Compound & Symmetry & System & Method & Mean transverse strain ε_trans [%] \\
\hline
ordered AlAs0.75Sb0.25 & R3m, no. 160 & [0001] axis strained uniaxially by +1% & HSE & -0.195 \\
InGa5B2P8 & R3m & -1.6% uniaxial strain along [0001] & r²SCAN & 0.346 \\
SiGe7 & P-4m2 & +3% uniaxial strain along [001] & r²SCAN & -0.786 \\
Rb2VBr5 & I4mm & -0.8% uniaxial strain along [001] & r²SCAN & 0.320 \\